Computed values

CH₃Cl on Si-terminated Mo₃Si(110) | rev-vdW-DF2 (remark: this method missed its lab check on binding energies) | Gibbs adsorption energy within the harmonic approximation at 200 °C and 10 Pa: 0.59 eV | Gibbs adsorption energy within the harmonic approximation at 300 °C and 10 Pa: 0.80 eV | Gibbs adsorption energy within the harmonic approximation at 400 °C and 10 Pa: 1.02 eV
Ir(cod)Cp adsorbed on Ir(211), cod: 1,5-cyclooctadiene | r²SCAN+rVV10//rev-vdW-DF2 (remark: the same calculation in rev-vdW-DF2 missed its lab check on binding energies) | Gibbs adsorption energy within the harmonic approximation at 200 °C and 10 Pa: -1.19 eV | Gibbs adsorption energy within the harmonic approximation at 300 °C and 10 Pa: -0.90 eV | Gibbs adsorption energy within the harmonic approximation at 400 °C and 10 Pa: -0.61 eV
CH3C(CH2)CH3 adsorbed on Ru(10-15) | rev-vdW-DF2 (remark: this method missed its lab check on binding energies) | Gibbs adsorption energy within the harmonic approximation at 200 °C and 10 Pa: -0.56 eV | Gibbs adsorption energy within the harmonic approximation at 300 °C and 10 Pa: -0.30 eV | Gibbs adsorption energy within the harmonic approximation at 400 °C and 10 Pa: -0.05 eV
SiH₂F₂ adsorbate on a Si/Ti-terminated (131) slab of C54-type TiSi₂ (bulk axes a < b < c) | RPBE//rev-vdW-DF2 (remark: the same calculation in rev-vdW-DF2 missed its lab check on binding energies; some starts fell apart, so it may be short-lived) | Gibbs adsorption energy within the harmonic approximation at 200 °C and 10 Pa: 0.68 eV | Gibbs adsorption energy within the harmonic approximation at 300 °C and 10 Pa: 0.93 eV | Gibbs adsorption energy within the harmonic approximation at 400 °C and 10 Pa: 1.18 eV